DFT results

crystal; symmetry; case; functional; remark; mean absolute local magnetic moment [μ_B]; max. abs. site magnetic moment [μ_B]
Ni3Al; Pm-3m; randomly placed Al vacancies, 2.9 per 100 lattice sites, or 12% of the Al sites, begun with parallel moments; PBEsol; any ferromagnetism of this host is weak, and may not be real; 0.23; 0.60
Co2Si; Pnma; randomly placed Co vacancies, 3.1 per 100 lattice sites, or 5% of the Co sites, begun with parallel moments; r²SCAN on PBEsol geometries; "any ferromagnetism of this host is weak, and may not be real; this functional tends to overestimate metals' moments"; 0.51; 1.13